Simulation summary

We ran PET-MAD-S 1.6 (machine-learned potential) on Cs2InScS4 in #164 and found that its isotropic shear modulus μ (Hill approximation) is 24.16 GPa, its Hill-averaged Young's modulus is 62.14 GPa, its second-order elastic constant C11 is 80.86 GPa, its second-order elastic constant C12 is 35.45 GPa, its second-order elastic constant C13 is 27.10 GPa and its second-order elastic constant C33 is 94.94 GPa.

We ran HSE on WMoSn in #139 (under 1.5 GPa pressure) and found that its computed bandgap energy is 0.00 eV.

When YLiO2 in R-3m is calculated with LDA, the electron effective mass m* is 0.51 m_0.

We ran GGA-PBEsol on Cd3MgS2Se2 in R3m and found that its computed bandgap energy is 0.88 eV.